r2SCAN meta-GGA run on Na3Ca2PaO6 in #12 finished: electron band mass = 24.00 m_e
r2SCAN+U+rVV10 run on CsAgMnCl6 in #149 finished: spin splitting between the valence band edges = 0.38 eV, energy separation between the spin-up and spin-down conduction band minima = 4.16 eV